{"formula": "amorphous As₂Se₃ network", "case": "reaction As-Se + H2O → As-OH + H-Se of one molecule with one As-Se bond, at one 2.4 Å bond picked as typical, with the attacked As bonded to 3 Se, and the leaving Se to 1 Se and 1 As at an angle of 97° to the bond, in the product", "xc": "r2SCAN+rVV10", "remark": "a learned potential made the glass", "distance from the attacked As to the leaving Se [Å]": 3.15, "distance from the attacked As to the molecule's O [Å]": 1.81, "distance from the molecule's O to the transferred H [Å]": 3.15, "distance from the leaving Se to the transferred H [Å]": 1.48}